DFT results

We ran PBEsol+D3 on the neutral Ga_Al defect (site 2 of 3) in ordered MgGa0.5Al1.5O4 (P1) (28-atom cell, chemical potentials of the pure elements) (remark: doubtful: it includes the strain energy of another functional's geometry) and found that its E_f is 3.48 eV.

We ran DFT-LDA on a neutral C interstitial in MoSiC2 (P63mc) (32-atom cell, from the pure elements) (remark: doubtful: it includes the strain energy of another functional's geometry) and found that its E_f is 1.86 eV.

We ran DFT (PBEsol) on InGaAl4As6 (C222) and found that its mass density is 4.337 g/cm³, its average nearest-neighbor distance ⟨d_NN⟩ is 2.471 Å, its lattice parameter a is 5.751 Å, its b-axis length is 17.18 Å, its unit-cell parameter c is 5.751 Å and its mean bond length at the Ga site for 4-fold coordination is 2.454 Å.

We ran MS2 on the (1 0 0) surface plane of TiPdSi2 (P21/m) (9.7 Å slab) and found that its density of states N(E) averaged over approximately E_F ± 0.2 eV is 0.470 states/eV per atom.